ZrTiCo$_{2}$Bi$_{2}$ (space group #115) | BLYP | V/N 20.2 Å³/atom
CdHgSe$_{2}$ (space group #115), -0.5% biaxial strain in the (001) plane | Stillinger-Weber (force field) (remark: without LO-TO splitting) | top zone-centre optical mode 244 cm-1
AuAg2CuIn12 (space group Pmm2), +0.8% biaxial strain in the (100) plane | PET-OMat-S (machine-learned potential) | V/N 25.7 Å³/atom
CuGaO$_{2}$ (space group #156) | GGA-PBE | net spin moment 0.05 Bohr magnetons per atom
WMoAl10 (space group P312), +2% biaxial strain in the (10-10) plane, other dimensions held | SevenNet-l3i5 (machine-learned potential) | strain energy E$_{s}$ 10.29 meV per atom | average in-plane normal stress (+ tensile, − compressive) 5.062 GPa
In3Ga3N4Sb2 (space group P3m1) | rVV10 | density of electronic states g(E) within roughly 0.4 eV on either side of the Fermi level 0.244 states/eV per atom
NbTiO$_{4}$ (space group #14) | PBE+U | net spin moment 0.16 Bohr magnetons per atom
Sn3S5Se (space group P3m1), +2% uniaxial strain along [11-20], other dimensions held | PBE+D3 | electron band mass 0.41 m₀